Calculated properties

Q: What does GGA-PBEsol give for Hf3VN (space group Pm-3m)?
A: The Hill-averaged Poisson ratio is 0.256, the longitudinal sound speed in the polycrystalline material is 5.099 km/s, the transverse wave speed cT in a polycrystalline solid is 2.919 km/s and the Debye temperature derived from elastic moduli is 379.4 K.

Task: estimate the GGA-PBEsol result for InCo4NiSe8 (space group No. 216).
Answer: Hill-averaged Poisson ratio 0.379, longitudinal sound speed in the polycrystalline material 4.518 km/s, transverse wave speed cT in a polycrystalline solid 1.992 km/s and Debye temperature derived from elastic moduli 255.2 K

Q: What does HSE06 give for Sr2ZrTaO6 (space group No. 225)?
A: The Hill-averaged Poisson ratio is 0.300, the longitudinal sound speed in the polycrystalline material is 6.679 km/s, the transverse wave speed cT in a polycrystalline solid is 3.572 km/s and the Debye temperature derived from elastic moduli is 497.7 K.

Task: estimate the HSE06 result for HfPdMnGa (space group No. 216).
Answer: Hill-averaged Poisson ratio 0.267, longitudinal sound speed in the polycrystalline material 5.126 km/s, transverse wave speed cT in a polycrystalline solid 2.889 km/s and Debye temperature derived from elastic moduli 387.4 K

Q: What does r²SCAN give for HfNi4Cd (space group F-43m)?
A: The Hill-averaged Poisson ratio is 0.304, the longitudinal sound speed in the polycrystalline material is 5.184 km/s, the transverse wave speed cT in a polycrystalline solid is 2.751 km/s and the Debye temperature derived from elastic moduli is 387.9 K.

Task: estimate the CAM-B3LYP result for CaY2O4 (space group No. 227).
Answer: Hill-averaged Poisson ratio 0.307, longitudinal sound speed in the polycrystalline material 6.770 km/s, transverse wave speed cT in a polycrystalline solid 3.573 km/s and Debye temperature derived from elastic moduli 473.3 K

Task: estimate the HSE06+D3 result for Kr (space group Fm-3m).
Answer: Hill-averaged Poisson ratio 0.274

Task: estimate the HSE06 result for Mg2Al6N (space group No. 225) (lattice fixed to that of Mg2Sc6N).
Answer: Hill-averaged Poisson ratio 0.412, longitudinal sound speed in the polycrystalline material 2.039 km/s, transverse wave speed cT in a polycrystalline solid 0.788 km/s and Debye temperature derived from elastic moduli 96.11 K

Task: estimate the rVV10 result for WPtSe2Te2 (space group No. 164).
Answer: Hill-averaged Poisson ratio 0.268

Q: What does GGA-PBEsol give for MgY (space group No. 221) (lattice fixed to that of MgLa) (remark: doubtful)?
A: The Hill-averaged Poisson ratio is 0.231.

Task: estimate the GGA-PBEsol result for Hf7Te (space group No. 225).
Answer: Hill-averaged Poisson ratio 0.308, longitudinal sound speed in the polycrystalline material 3.666 km/s, transverse wave speed cT in a polycrystalline solid 1.930 km/s and Debye temperature derived from elastic moduli 232.7 K

Task: estimate the r²SCAN result for Nb6MnAl (space group No. 200).
Answer: Hill-averaged Poisson ratio 0.320, longitudinal sound speed in the polycrystalline material 6.025 km/s, transverse wave speed cT in a polycrystalline solid 3.098 km/s and Debye temperature derived from elastic moduli 403.4 K